Calculated properties

Task: estimate the PBEsol ΔSCF on r²SCAN+rVV10 geometries result for a C atom (bonded to 3 H and N; one of 6 alike) of intact adsorbed HfCp(NMe2)3 on am-SiO2 with a surface F concentration of 4.1 at./nm² (coverage 0.69 per nm²) (remark: its lab check passed, but had no case like this; one small patch, and a learned potential made the glass; the surface is metastable, as it has a lower form).
Answer: C 1s binding energy (referenced to the vacuum level of the adsorbate-free surface, calibrated to one measured line) 291.29 eV

Q: What does r²SCAN+rVV10//rev-vdW-DF2 give for *SiCl2N(C(CH3)(NCH3))(CH3) → *SiClN(C(CH3)(NCH3))(CH3) + *Cl on CoSi2(110) (Co/Si-term.) (remark: not checked against measurements)?
A: The reaction energy E_rxn, non-interacting separate adsorbates is 0.14 eV.

Task: estimate the RPBE at r²SCAN's lattice result for the N–Mg complex (N_O–Mg_Hf) in ferroelectric orthorhombic HfO2 (charge +3, at a 3-fold site of O, C1 symmetry, local vibrational mode: the 2nd highest of 3, an asymmetric O-N-O stretch) (remark: its lab check passed, but had no case like this).
Answer: harmonic frequency 1188 cm^-1

Q: What does r²SCAN with HSE06 band edges + a polaron self-interaction correction give for Br on O's site in tetragonal PbTiO3 (space group P4mm) (on the 1b site with 1 Ti neighbours at a mean 1.76 Å) (remark: the host's gap is unsure; this method missed its lab check)?
A: The (+/0) defect level above the top of the valence band is 2.64 eV and the (+/0) defect level below the bottom of the conduction band is 0.41 eV.

Q: What does HSE06-D3(BJ)//r²SCAN+rVV10 give for the etch step CH3Cl(g) → CH3 (near the surface, with no covalent bond to it) + Cl (on 3 Mo) (CH3Cl breaking its C-Cl bond) on monolayer MoS2 with top-side S vacancies at one per 16 top S sites (1.40 nm² cell) (remark: its k-points omit Γ, so the gap may be too wide)?
A: The computed gap between the highest occupied and lowest unoccupied levels of the thin slab before reaction, including surface states is 1.68 eV, the highest occupied orbital energy of the initial slab on the absolute vacuum scale is -6.28 eV, the E_LUMO − E_vac of the slab before reaction is -4.60 eV, the computed electronic gap of the thin slab model at the TS geometry, counting surface states is 1.32 eV and the computed HOMO–LUMO gap of the thin slab with the reaction products adsorbed, including surface states is 1.09 eV.

Q: What does PBEsol on r²SCAN geometries give for Ir migration by the vacancy mechanism in Ni2Al3 (space group P-3m1) (on Al's site, paired with a vacancy of Al) (remark: the same calculation in r2SCAN missed its lab check)?
A: The activation energy of diffusion at a fixed vacancy concentration is 1.05 eV.

Q: What does r²SCAN on HSE06 geometries give for the Zn–N complex (Zn_In–N_O) in bixbyite In2O3 (space group No. 206) (charge +2, spin 1, on the In site with 6 O at a mean 2.19 Å, about C1 symmetry, nucleus: In with 5 O at 2.10 to 2.17 Å, 2.64 Å from the atom with the most spin) (remark: the isotropic part lacks core polarization)?
A: The Fermi contact hyperfine parameter a of ¹¹⁵In is -4.07 MHz and the ¹¹⁵In dipolar hyperfine coupling T (A∥ = A_iso + 2T) is 4.91 MHz.

Q: What does HSE06 ΔSCF on r²SCAN geometries give for a Zn atom (with a share of the trapped electrons; neighbours O at 1.96, 1.99 and 2.08 Å; nearest metal Zn at 2.44 Å; 1.65 Å from the defect) at an O vacancy (charge 0; the missing O was bonded to 3 Zn; nearest metals Zn at 1.5 Å, Zn at 1.7 Å, Zn at 1.7 Å, Zn at 2.9 Å and Zn at 3.2 Å) in amorphous In-Zn-O with In:Zn = 1:2 (remark: not checked against measurements; a learned potential made the glass)?
A: The Zn 2p core-level shift (CLS) from the mean Zn binding energy in the pristine film is 0.09 eV.

Q: What does r²SCAN+rVV10 give for the band of the As-H stretch of AsH2 bonded to Si (the lower in wavenumber of 2 such; one mode per cell) at the reacting site after the step AsH3(g) → AsH2* + H* (at the two atoms of one dimer (bare Si and bare C)) on clean (2 × 1) Si(001) surface (2.4 nm² cell) (remark: not checked against measurements; the product may have lower forms)?
A: The IR band intensity per simulation cell (electric field along the surface normal) is 3.4 km/mol.

Task: estimate the optB86b-vdW on r²SCAN geometries result for Sb solute in Ta2N (space group No. 162) (rich limits set by the pure elements or spontaneous vacancies, ignoring other compounds) (remark: not checked against measurements).
Answer: Ta-rich equilibrium activation enthalpy of interstitial diffusion, with its most stable site as the zero of energy 5.60 eV and N-rich equilibrium activation enthalpy of interstitial diffusion, with its most stable site as the zero of energy 7.15 eV

Q: What does r²SCAN+rVV10 give for Ge/Ti co-doped orthorhombic Pbcn Hf0.5Zr0.5O2 with 3.12% Ge and 3.12% Ti on the cation sites (stress-free, one quasi-random Hf15Zr15GeTiO64 cell)?
A: The average effective coordination number of Ti is 5.7, the mean Ti bond length is 1.962 Å, the average effective coordination number of O is 2.9 and the mean O bond length is 2.074 Å.

Q: What does transition-state theory on r²SCAN+rVV10 give for the etch step Br2(g) → Br (on a further Ge) + Br (on a further Ge), with the surface's Ge-Ge and Ge-Ge parted, and Ge-F formed, and Ge-F parted (the first reaction of Br2 near the Ge-Ge back bond of (*Ge)GeF3; once the site has reacted with 2 F2) on Ge(111) with one F on each top Ge atom (1.25 nm² cell) (remark: this method missed its lab check on barriers; an adsorbed atom starts beneath the surface; another bond may react more easily)?
A: The log10 of the gas-surface reaction rate per open site in s⁻¹ at 1 Torr and 25 °C, gas phase as the initial state is -9.6, the log10 of the gas-surface reaction rate per open site in s⁻¹ at 1 Torr and 250 °C, gas phase as the initial state is -4.6, the log10 of the gas-surface reaction rate per open site in s⁻¹ at 1 Torr and 600 °C, gas phase as the initial state is -1.8, the log10 of the rate constant (s⁻¹) from the adsorbed state at 25 °C is -4.4, the log10 of the rate constant (s⁻¹) from the adsorbed state at 250 °C is 2.8 and the log10 of the rate constant (s⁻¹) from the adsorbed state at 600 °C is 6.7.

Task: estimate the rev-vdW-DF2 result for CH* → C* + H* on N-precovered Ir(111) (3.9 N atoms/nm²) (1.03 nm² cell).
Answer: carbon-hydrogen distance in the activated complex (bond being broken) 1.60 Å, modulus of the imaginary harmonic frequency of the transition structure on a rigid slab 868 cm^-1, net charge on the adsorbate at the saddle point (Bader partitioning) -0.35 e and zero-point vibrational energy correction to the forward reaction barrier -0.13 eV

Task: estimate the DFT-r2SCAN result for Sn at the Σ9 (221)[1-10] symmetric tilt grain boundary in fcc Rh (one solute atom per 0.87 nm²) (remark: not checked against measurements; the host has moments that may be an artifact).
Answer: solute energy at the most stable free-surface site on either side of the fracture, relative to substitutional solution in bulk Rh (negative = segregates) -1.72 eV

Q: What does LAK with a full core hole on r²SCAN geometries give for an O atom (neighbours Ga at 1.90 Å (which has 4 O), Zn at 1.98 Å (4 O), In at 2.13 Å (5 O); 1.72 Å from the defect) at an O vacancy (charge +2; the missing O was bonded to 3 In and 1 Ga; nearest metals Ga at 2.2 Å, In at 2.3 Å, In at 2.4 Å, In at 2.5 Å and Zn at 3.2 Å) in amorphous mixed oxide of indium, gallium and zinc in the atomic proportions 3:1:2 (1 eV broadening, energy scale calibrated to ZnO's measured peak) (remark: not checked against measurements; a learned potential made the glass)?
A: The O K-edge absorption intensity at the top of peak 1 of 5 (as a cross section) is 1.41 Mb, the σ_peak (O K-edge, 2nd of 5 peaks) is 0.53 Mb, the maximum cross-section of the 3rd of 5 peaks in the O K-edge absorption spectrum is 0.53 Mb, the O K-edge XAS peak cross-section (peak 4 of 5) is 0.35 Mb and the O K-edge XAS peak cross-section (peak 5 of 5) is 0.39 Mb.

Task: estimate the HSE06 + a hydrogenic model with r²SCAN's band mass result for La substituting for Mg in ordered Mg0.5Zn0.5Se (space group No. 115) (an ordered alloy) (remark: less sure for a partly filled d or f shell; the host's gap may be too narrow; this method missed its lab check).
Answer: (+/0) defect level above the top of the valence band 2.90 eV and (+/0) defect level below the bottom of the conduction band 0.04 eV

Q: What does DFT (LDA) give for a CuInP2S6-type monolayer of CuYP2Se6 (in a form with no polar shift, on its own relaxed lattice) (remark: not checked against measurements)?
A: The total-energy difference E_tot − E_tot(polar) is 39.79 meV per 10-atom cell.

Q: What does DFT-r2SCAN give for an O atom (bonded to 3 In and 2 Zn; 2.92 Å from the defect) at interstitial H (charge -1; as a hydroxyl; nearest metals Zn at 2.3 Å, Zn at 2.5 Å, In at 2.8 Å, Zn at 3.3 Å and In at 3.3 Å) in amorphous In-Zn-O with In:Zn = 1:1 (remark: not checked against measurements; a learned potential made the glass; it may ionize in a larger cell; metals trap two of the electrons, and in HSE06 such forms are almost never as stable as charge +1; without the cell's charged background, about 0.2 eV higher per unit of positive charge; with the core hole its sign may differ)?
A: The initial-state chemical shift of the O 1s binding energy from its mean in the defect-free film is -0.17 eV and the initial-state O 1s core-level binding energy shift relative to the same atom in the defect-free structure is -0.02 eV.

Task: estimate the rev-vdW-DF2 result for Cl* on N-precovered, Si-terminated tetragonal WSi2(112) (7.2 N/nm²) (1.24 nm² cell) (remark: this method missed its lab check on clean surfaces; the surface itself rearranges).
Answer: adsorption energy E_ads (negative = bound) -3.83 eV and adsorption energy penalty vs. the clean surface (positive = weaker binding) -0.01 eV

Q: What does RPBE//r²SCAN+rVV10 give for the etch reaction CuBr(s) + 2 PMe3(g) → CuBr(PMe3)2(g) of bulk CuBr (space group F-43m) (remark: only r2SCAN+rVV10 has a lab check's verdict)?
A: The overall reaction energy per atom removed is -1.18 eV.

Task: estimate the RPBE//rev-vdW-DF2 result for the reaction Al(C2H5)Br* → AlBr* + C2H5* on Al-terminated D023-ZrAl3(110) (remark: this method puts whole depositions too far uphill).
Answer: reaction energy E_rxn, non-interacting separate adsorbates 0.32 eV

Q: What does RPBE on r²SCAN+rVV10 geometries give for a short-circuited NiSi2(111)/Ga0.67Sc0.33N(0001)/NiSi2(111) capacitor with a wurtzite film and Si-terminated electrodes (8 cation planes thick, ordered alloy with zigzag chains of the rarer cation, fluorite-type NiSi2 strained to fit the film, abrupt single-domain model) (remark: the same calculation in r2SCAN+rVV10 missed its lab check; includes any change in the interface's bonding)?
A: The n-type SBH difference between polarization states (away from minus toward the electrode) is 0.08 eV.

Task: estimate the optB86b-vdW result for SnSSe(Se-Sn-S)/SnS2, halfway between AbC AbC and AbC BcA, SnSSe on top and its atoms listed from the bottom (sites lettered from the bottom, anions in capitals, strained to a common lattice) (remark: not checked against measurements).
Answer: Δφ (electrostatic potential in vacuum, above minus below) -264.7 mV

Task: estimate the ωB97M-V//ωB97X-D3(BJ) result for the gas-phase formation of AlFI2 and HF from AlF2I and HI by protonolysis (remark: this method missed its lab check on activation energies; the saddle lies below the separated products).
Answer: ΔH‡(298 K) relative to separated reactants on the singlet surface 1.1 kJ mol⁻¹